{"formula": "Sc3InN4", "sg": "Pm-3m", "xc": "DFT-PBE", "E_f [eV/atom]": -1.3}
{"formula": "Mg2NF", "sg": "P-3m1", "xc": "DFT-PBE", "remark": "doubtful: the gap is so narrow that the bands may be inverted", "hole eff. mass (directional harmonic avg.) [m_e]": 0.319}
{"formula": "AlYO3", "sg": "R3m", "case": "on the lattice of ScAlO3", "xc": "DFT-PBEsol", "electron effective mass m* [m_e]": 0.91}
{"formula": "MoW2O9", "sg": "Cmmm", "case": "-2.25% biaxial strain in the (001) plane", "xc": "DFT-r2SCAN", "computed minimum vertical band gap [eV]": 1.469}
{"formula": "In3As2Sb", "sg": "P1", "case": "+2.25% biaxial strain in the (010) plane, other dimensions held", "xc": "HSEsol", "computed VBM–CBM gap [eV]": 0.0}
{"formula": "IrFe2V3", "sg": "Pmma", "xc": "DFT-PBE", "volume [Å³ per atom]": 13}
{"formula": "PtZrS2Se2", "case": "isolated sheet", "xc": "MS2", "electron effective mass m* [m_e]": 0.41}
{"formula": "In2Zn2O5", "sg": "P63/mmc", "case": "+1% biaxial strain in the (0001) plane", "observed": "unstrained In2Zn2O5 ((1,2)-type, P63/mmc): a = 3.376, c = 23.15 Å", "xc": "DFT-PBEsol", "unit-cell parameter a [Å]": 3.470, "unit cell dimension c [Å]": 22.59, "ρ [g/cm³]": 6.211, "mean nearest-neighbor separation [Å]": 2.023, "distance from oxygen to the closest atom in its first coordination shell [Å]": 1.957, "longest O–neighbour distance in the first coordination sphere [Å]": 2.171}
{"formula": "K4PI", "sg": "R-3m", "xc": "DFT-r2SCAN", "E_f [eV/atom]": -0.8}
{"formula": "Sc3B5N8", "sg": "Pmm2", "case": "on the lattice of Al3B5N8", "xc": "rev-vdW-DF2", "mean nearest-neighbor separation [Å]": 1.499, "⟨d⟩ from the Sc site to its 3 NNs [Å]": 1.841}
{"formula": "Nb2MoSi6", "sg": "C222", "xc": "MACE-MPA-0 (machine-learned potential)", "lowest zone-centre optic mode frequency (negative when imaginary) [cm⁻¹]": 166.9}
{"formula": "CuLuNCl", "sg": "P3m1", "xc": "PET-OMat-S (machine-learned potential)", "remark": "without LO-TO splitting", "top zone-centre optical mode [cm⁻¹]": 618}
{"formula": "AgCo", "sg": "P4/nmm", "xc": "DFT-PBE", "ρ [g/cm³]": 9.563, "mean nearest-neighbor separation [Å]": 2.569, "unit-cell parameter a [Å]": 2.804, "unit cell dimension c [Å]": 7.369, "⟨d⟩ from the Co site to its 14 NNs [Å]": 2.782}
{"formula": "SrHgF3", "sg": "R3c", "xc": "DFT-PBEsol", "density of states N(E) averaged over approximately EF ± 0.2 eV [states/eV per atom]": 0.357}
{"formula": "AgBiGe2P4", "sg": "I-4", "case": "+2% biaxial strain in the (001) plane", "xc": "DFT-r2SCAN", "computed VBM–CBM gap [eV]": 0.0}
{"formula": "ZnSn2S3", "sg": "P3m1", "xc": "DFT-PBE", "volume [Å³ per atom]": 30}